Simulation summary

Formula	System	Functional	Result
gaseous CF3CF=CHF	name: (Z)-1,2,3,3,3-pentafluoropropene	ωB97X-D3(BJ)	shortest distance between bonded carbon and fluorine atoms 1.330 Å; longest C–F bond distance 1.340 Å; R_C–H 1.081 Å; shortest C–C bond length 1.322 Å; maximum C-C bond length 1.504 Å
gaseous CF3CH2OCF2CHF2	name: 1,1,2,2-tetrafluoroethyl 2,2,2-trifluoroethyl ether	ωB97X-D3(BJ)	shortest distance between bonded carbon and fluorine atoms 1.347 Å; longest C–F bond distance 1.362 Å; shortest C–C bond length 1.520 Å; maximum C-C bond length 1.542 Å; R_C–H 1.100 Å; shortest distance between bonded carbon and oxygen atoms 1.357 Å